First-principles data

gaseous HfEt(NMe2)2, name: bis(dimethylamido)(ethyl)hafnium by binary-encounter-Bethe (BEB) theory on G0W0 levels//ωB97X-D3(BJ) (remark: not checked against measurements) → electron-impact total ionization cross section (TICS) at 50 eV 28.9 Å², electron-impact total ionization cross section (TICS) at 70 eV 30.0 Å², electron-impact total ionization cross section (TICS) at 100 eV 28.8 Å², electron-impact total ionization cross section (TICS) at 200 eV 22.4 Å², electron-impact total ionization cross section (TICS) at 500 eV 13.0 Å², electron-impact total ionization cross section (TICS) at 1000 eV 7.84 Å²
gas-phase reaction SiCl(CH3)3 + CH3SH → SiCl(CH3)2(SCH3) + CH4 by transition-state theory with Eckart tunneling on CCSD(T)//ωB97X-D3(BJ) (remark: the same calculation in ωB97M-V missed its lab check on rates) → log₁₀ of the rate coefficient in cm³ molecule⁻¹ s⁻¹ at 100 °C in the high-pressure limit -45.7, log₁₀ of the rate coefficient in cm³ molecule⁻¹ s⁻¹ at 200 °C in the high-pressure limit -39.1, log₁₀ of the rate coefficient in cm³ molecule⁻¹ s⁻¹ at 300 °C in the high-pressure limit -34.8, log₁₀ of the rate coefficient in cm³ molecule⁻¹ s⁻¹ at 400 °C in the high-pressure limit -31.8
reaction of adsorbed Mo(CH2CHCHCH2)3 with adsorbed O to give adsorbed Mo(CH2CHCHCH2)2 and adsorbed CH2CHCH(CH2)O on Mo(110) pre-covered with 9.1 O atoms per nm², 1.75 nm² cell by rev-vdW-DF2 (remark: this method missed its lab check on clean surfaces' barriers; the barrier may be too high, as the path starts above the reactants' lowest state; the layer rearranges into a higher form than its reference, and a lower one may exist; only an estimate, as no saddle converged) → Ea relative to separately adsorbed reactants 3.60 eV
third saddle point along the reaction coordinate for Ge–O cleavage by HF2⁻ in water (GeO modeled as a Ge(OH)-OGeOH cluster), 3 further explicit waters, etchant at 1 mol/L, associative path; at this point: 2 Ge-O bonds form and Ge-O breaks by B3LYP-D4/C-PCM → interatomic distance r(Ge-O) for the bond to the departing group 3.556 angstrom, magnitude of the imaginary vibrational frequency 55 cm^-1
gas-phase conversion of IrCl3 to Ir(SiCl3)Cl2 via silylation by SiHCl3 with release of HCl by ωB97X-D3(BJ) → ΔS‡ for the triplet channel referenced to the isolated reactants (T = 298 K, p = 1 bar) -168.5 J/(mol K), ΔE_ZPE (triplet TS minus separated reactants) -6.5 kJ mol⁻¹
4H-carborundum, magnesium-carbon pair (Mg_Si–C_i), 4H polytype, charge -1, Cs symmetry, local vibrational mode: the only one, mainly a stretch of C-C by r2SCAN → vibrational frequency in the harmonic approximation 1832 cm^-1, harmonic frequency with ¹³C substituted for ¹²C at the defect C atom 1797 cm^-1, harmonic vibrational frequency with carbon-13 substituted for carbon-12 at a neighboring site 1.28 Å from the defect's carbon atom 1797 cm^-1
InF3(01-12), ligand transfer F* + SiCl3(CH3) → Cl* + SiFCl2(CH3), which hands Cl to a top In atom (originally bonded to 6 F), 1.17 nm² cell by r2SCAN+rVV10 (remark: not checked against measurements) → energy of the most strongly bound state found relative to the separated reactants -1.45 eV, ΔE_reaction, most strongly bound state found to noninteracting products 0.62 eV
the aqueous cleavage of the Si-O bond of Si(OSiH3)(OH)2-OSiH3 (a cluster model of SiO2) by OH⁻, 6 further explicit waters, etchant at 1 mol/L, associative path by ωB97M-V/SMD//B3LYP-D4 (remark: this method missed its lab check) → electronic energy change on forming the reactant complex from the isolated reactants -97.6 kJ mol⁻¹, electronic energy ΔE of transition state 1 (hydrogen transfer and Si–O bond formation) referenced to the free reactants -40.7 kJ mol⁻¹, ΔEel(separated reactants → intermediate adduct) -81.2 kJ mol⁻¹, ΔE(TS2, Si–O cleavage) relative to separated reactants -54.1 kJ mol⁻¹, electronic energy of the product complex relative to the isolated reactants -90.2 kJ mol⁻¹
clean wurtzite ZnO(10-10), ordered monolayer of the amine C10H6F17N (R-NH2 → RNH2*, R = 1H,1H,2H,2H-perfluorodecyl), 1.99 molecules per nm², 1 per cell by BEEF-vdW on rev-vdW-DF2 geometries (remark: this kind of calculation missed its lab check; such changes were mostly too negative) → work function change upon coating (vacuum level shift, no band bending) -1.13 eV
a 6-atom Pd cluster on bare β-Si3N4(0001), unreacted with the surface by HSE06+D3(BJ)//r2SCAN+rVV10 (remark: the same calculation in r2SCAN+rVV10 missed its lab check; a larger cell may hold a lower, longer shape; the surface is metastable, as it has a lower form; the flat form isn't level) → energy difference between heaped or upright and flat-lying structures (former minus latter) 2.29 eV
tetragonal ordered In0.5Al0.5P (P-4m2, no. 115), boron at an interstitial site by DD-RSH-CAM (remark: a lower state may be missing; this method missed its lab check) → (3+/1+) transition level above the valence band 0.55 eV, (3+/1+) transition level below the conduction band 1.83 eV
ZrB2 (P6/mmm), interstitial O, under 1 bar of O2, if no compound forms by RPBE on rescaled r2SCAN geometries (remark: not checked against measurements) → base-10 logarithm of the solid solubility of oxygen at 100 °C in atoms per matrix atom -29.5, base-10 logarithm of the solid solubility of oxygen at 400 °C in atoms per matrix atom -18.5, base-10 logarithm of the solid solubility of oxygen at 800 °C in atoms per matrix atom -13.3
amorphous Ga-Zn-O with Ga:Zn = 5:1, O atom (neighbours Ga at 1.91 Å (which has 4 O), Ga at 1.93 Å (5 O), Ga at 1.99 Å (5 O)), defect-free, quenched sample 2, 1 eV broadening, energy scale calibrated to ZnO's measured peak by r2SCAN with half a core hole (remark: not checked against measurements; a learned potential made the glass) → O K-edge absorption cross section at the 1st of 3 peaks 1.26 Mb, O K-edge XAS peak cross-section (peak 2 of 3) 0.92 Mb, σ_peak (O K-edge XAS, peak 3 of 3) 0.58 Mb
amorphous In-Ga oxide (In:Ga = 1:5), O atom (bonded to 1 In and 2 Ga at 1.81 to 2.25 Å), defect-free, quenched sample 8 by r2SCAN (remark: such values missed their lab check; a learned potential made the glass) → ¹⁷O quadrupole coupling C_Q (eQV_zz/h) 5.33 MHz, electric field gradient asymmetry parameter 0.52
conversion of adsorbed 1,5-cyclooctadiene into cyclo[CH2CH2CHCHCH2CHCHCH]* and H* on Ir(100), cod: 1,5-cyclooctadiene by optB88-vdW//rev-vdW-DF2 (remark: not checked against measurements) → ΔEr (each adsorbed species calculated separately) -0.64 eV
amorphous In-Ga-O with In:Ga = 1:1, Ga atom (bonded to 4 O; 3.79 Å from the defect) at an O vacancy holding one H (charge +1; as H on metal; the missing O was bonded to 3 In and 1 Ga; nearest metals Ga at 1.9 Å, In at 2.3 Å, In at 2.6 Å, In at 2.7 Å and Ga at 3.6 Å) by HSE06 on r2SCAN geometries (remark: such values missed their lab check; a learned potential made the glass) → quadrupole interaction constant C_Q of the ⁷¹Ga nucleus 18.5 MHz
β-Ga2O3 (C2/m), Ge on Ga's site next to Mg on Ga's site, charge +1, spin 1/2, on the Ga site with 4 O at a mean 1.84 Å and the Ga site with 6 O at a mean 2.00 Å, about C1 symmetry, nucleus: Ga with 4 O at 1.82 to 1.91 Å, 3.25 Å from the atom with the most spin by HSE06 (remark: the sign means little, as η is near 1) → CQ(⁶⁹Ga) 25.6 MHz, asymmetry parameter η 0.96
low quartz (silicon dioxide), iridium at an interstitial site, charge 0, spin 1/2, about C1 symmetry, nucleus: O with 2 Si at 1.63 to 2.03 Å and 1 Ir at 1.97 Å, 1.97 Å from the atom with the most spin by HSE06 → smallest-magnitude principal value of the ¹⁷O hyperfine tensor 0.07 MHz, ¹⁷O HFC principal value Aii (second largest in magnitude) 2.39 MHz, ¹⁷O A-tensor eigenvalue of largest magnitude -18.0 MHz, core contribution to the ¹⁷O Fermi contact term 2.73 MHz
amorphous mixed oxide of indium, gallium and zinc in the atomic proportions 2:1:3, In atom (bonded to 6 O; 3.86 Å from the defect) at an O vacancy holding one H (charge -1; as H on metal; the missing O was bonded to 2 In and 2 Zn; nearest metals Zn at 1.8 Å, Zn at 1.9 Å, In at 2.4 Å, In at 3.1 Å and Zn at 3.5 Å) by HSE06 on r2SCAN geometries (remark: such values missed their lab check, which had only other elements; a learned potential made the glass; the structure isn't a minimum in HSE06; it may ionize in a larger cell; metals trap two of the electrons, and in HSE06 such forms are almost never as stable as charge +1; the sign means little, as η is near 1) → ¹¹⁵In quadrupole coupling C_Q (eQV_zz/h) 175 MHz
GaN (gallium(III) nitride), boron-indium pair (B_Ga–In_Ga), charge 0, C1 symmetry, local vibrational mode: the 2nd highest of 7 found about its light atoms by r2SCAN (remark: the defect has a further local mode, which wasn't calculated; may lie within the host's longitudinal optical band) → vibrational frequency in the harmonic approximation 762 cm^-1, ω_harm (defect B: ¹¹B → ¹⁰B) 776 cm^-1
orthorhombic HfO2 (hafnium dioxide) (Pca21, no. 29), aluminum-nitrogen pair (Al_Hf–N_O), charge -1, spin 1/2, on the O site with 3 Hf at a mean 2.10 Å, about C1 symmetry, nucleus: Al with 5 O at 1.92 to 2.09 Å and 1 N at 1.97 Å, part of the defect, 1.97 Å from the atom with the most spin by r2SCAN on HSE06 geometries (remark: the electron may be partly the host's own; the isotropic part lacks core polarization) → isotropic hyperfine parameter a for ²⁷Al -38.6 MHz, ²⁷Al anisotropic hyperfine constant b (A∥ = a + 2b) 0.76 MHz
5-coordinated surface site of ScF3 (100), ligand transfer F* + BCl3 → Cl* + BFCl2, which hands Cl to a top Sc atom (originally bonded to 5 F), 1.62 nm² cell by rev-vdW-DF2//r2SCAN+rVV10 (remark: not checked against measurements) → energy of the most strongly bound state found relative to the separated reactants -1.59 eV, ΔE_reaction, most strongly bound state found to noninteracting products 1.17 eV
•N≡Ga3 dangling bond with an added F, near the interface of SiO2 on polar-face GaN, 1.1 Å into the GaN from interface 2, the N face, (000-1), of GaN against SiO2 by TASK (remark: one site in one model; shallow levels aren't counted; a lower structure may be missing; the passivant doesn't stay bonded at the defect; the defect moves or rebonds away from this site; the carrier is trapped on other atoms nearby) → q(EF = E_VBM), GaN 1 e, charge state with the lowest formation energy for EF at the CBM of GaN -2 e
the reaction SiHF2* → SiF2* + H* on Si-terminated HfSi(210) (axes b < c < a) by harmonic transition-state theory on r2SCAN+rVV10//rev-vdW-DF2 (remark: the same calculation in rev-vdW-DF2 missed its lab check on barriers) → log10(kf/s⁻¹) at 200 °C 10.7, log10(kf/s⁻¹) at 300 °C 11.1, log10(kf/s⁻¹) at 400 °C 11.4, common logarithm of the rate constant of the back reaction in s⁻¹ per site, at 300 °C and unit coverages 11.8